First-principles data

## triclinic CrIn28Mg3N32(100) surface [P1], non-spin-polarized
r²SCAN results
remark: may be polar
γ_surf: 1.4 J/m^2

## hexagonal GePt2(20-23) surface [P6_3/mmc]
r²SCAN results
remark: perhaps lowered by a distortion
γ_surf: 1.3 J/m^2

## orthorhombic CaF4O4SSr2(121) surface [Pmma]
r²SCAN results
γ_surf: 0.5 J/m^2

## Os2GeSi2 [Pbcn], (110) surface
PBEsol results
remark: may be polar
γ_surf: 2.0 J/m^2

## CoTe [P63/mmc], (10-11) surface
r²SCAN results
γ_surf: 0.5 J/m^2

## LaI2Cl [I4/m], (110) surface
r2SCAN+rVV10 results
γ_surf: 0.1 J/m^2

## triclinic Ag8BeCa3O48V16(011) surface [P1]
r²SCAN results
γ_surf: 0.5 J/m^2

## cubic GaRu3Sc4(211) surface [Im-3m]
r²SCAN results
γ_surf: 1.9 J/m^2